Calculated properties

triclinic Ba2As2TeO9 [P-1, No. 2] was studied in r2SCAN meta-GGA, where its C11 equals 91.8 GPa, its C12 equals 21.6 GPa, its C13 equals 32.2 GPa, its C22 equals 97.7 GPa, its C23 equals 31.1 GPa and its C33 equals 74.5 GPa.
La3InC [Pm-3m] was studied in r2SCAN meta-GGA, where its C11 equals 111 GPa, its C12 equals 32.9 GPa and its C44 equals 38.9 GPa.
monoclinic CaSb2O4 [C2/m, No. 12] was studied in r²SCAN+rVV10, where its C46 equals -2.4 GPa.
beta-NiC2O4 was studied in r²SCAN+U, where its C46 equals 1.0 GPa.